Q: What does HSE06 give for a Ni interstitial defect in gallium(III) nitride (GaN) (charge +1, spin 1/2, about Cs symmetry, nucleus: Ga with 4 N at 1.90 to 2.10 Å and 1 Ni at 2.31 Å, 2.31 Å from the atom with the most spin, mean of 2 alike) (remark: the isotropic part lacks core polarization)?
A: The ⁶⁹Ga isotropic hyperfine coupling is -33.9 MHz and the ⁶⁹Ga anisotropic hyperfine parameter b (A∥ = a + 2b) is 2.95 MHz.